DFT results

[HSE06] Ca3N2 in C2/m, #12: calculated Eg = 2.42 eV [expt.: Ca3N2 (α, anti-bixbyite, Ia-3): band gap 1.55 eV]
[r²SCAN] Ga2Mg2O5 in C2/m, #12 (remark: or more): largest principal effective mass of holes = 50 m_0
[r²SCAN+rVV10] RbYI3 in P63/m: minimum plasma energy over polarizations = 0.65 eV, planar-surface αs = 79 %
[an independent-particle absorption spectrum (r²SCAN+rVV10, shifted to HSE06's gap)] 3R-InAgO2: birefringence at 589 nm = 0.111, real part of the complex refractive index at 589 nm = 2.24, calculated absorption onset relative to the band gap = 1.94 eV
[LDA] Bi4Sn2Pt5 in R-3m, #166: crystal density = 13.68 g/cm3, density of states at the Fermi energy = 0.42 per eV per atom
[phonons alone in PBEsol, at 300 K] KHg2-type Al2Sr: electron MFP at 300 K = 15.3 nm
[r²SCAN] NaI in F-43m, #216: electronic contribution to the dielectric constant = 2.54 [expt.: NaI (NaCl type, Fm-3m): electronic permittivity 2.91]
[r²SCAN] Cu2HfP2 in P-3m1, #164: modulus of rigidity (G) = 71.8 GPa, elastic modulus (E) = 184 GPa
[r²SCAN] HfSc2As2Te in P63/mmc, #194: planar-surface αs = 53 %, −ε1/ε2 at 633 nm = 0.15, reflectance (633 nm) = 38 %, daylight transmission through a film of thickness 10 nm = 55 %
[PBEsol] ScCl2 in P-3m1, #164: enthalpy of formation = -2.01 eV per atom
[r²SCAN+rVV10] GaTl2NaSb2 in Ibam, #72: enthalpy of formation = -0.17 eV per atom
[r²SCAN] In2Cd3Te6 in R3, #146: largest principal effective mass of holes = 1.612 m_0, energy separation between the highest and second-highest valence bands at the VBM k-point = 0.03 eV, max(⟨me*⟩, ⟨mh*⟩) = 1.14 m_0
[r²SCAN+rVV10] SnSO4 in Pnma, #62: calculated Kane energy at the minimum direct band gap = 0.00 eV
[r²SCAN+rVV10] LiRbSe in P4/nmm, #129: enthalpy of formation = -1.39 eV per atom
[HSE06] MgLi2GeS4 in Pmn21, #31: calculated Eg = 3.86 eV
[r²SCAN] Heusler LuPd2In in Fm-3m: electrical resistivity due to phonon scattering at 300 K in the direction of highest conductivity, calculated with r²SCAN = 15.15 μΩ·cm, maximum-to-minimum directional resistivity ratio from the r²SCAN functional = 1, phonon-limited resistivity at 77 K from the Ziman formula (r2SCAN) = 3.34 μΩ·cm, r2SCAN phonon-limited TCR at 300 K = 0.341 % per K, Drude relaxation time at 300 K (r2SCAN) = 8.1 fs, Drude plasma frequency calculated with r2SCAN = 6.30 eV
[r²SCAN+rVV10] SnTiO4 in I-4m2, #119: enthalpy of formation = -2.57 eV per atom
[r²SCAN] Mg2Ti4C3O3 in P-3m1: crystal density = 4.53 g/cm3, energy relative to competing phases = 26 meV per atom, E_coh = 6.43 eV per atom, density of states at the Fermi energy = 0.22 per eV per atom
[evGW0 from PBE] Ba3PbS4 in I4/mmm: evGW0 direct band gap = 3.00 eV
[r²SCAN+rVV10] Bi2HgCs6 in Fm-3m, #225: enthalpy of formation = -0.21 eV per atom
[r²SCAN+rVV10] Hf2NF2 in P-3m1, #164: net magnetic moment μ = 0.00 Bohr magnetons per atom
[GW (G0W0@r²SCAN)] 2H-GaS: calculated Eg = 2.75 eV [expt.: band gap 2.5 eV]
[r²SCAN+rVV10] NaSbB6O12 in P-3: low-frequency dielectric constant = 4.0
[optB86b-vdW] Ba2P in R-3m, #166: crystal density = 3.53 g/cm3, energy relative to competing phases = 48 meV per atom, density of states at the Fermi energy = 0.60 per eV per atom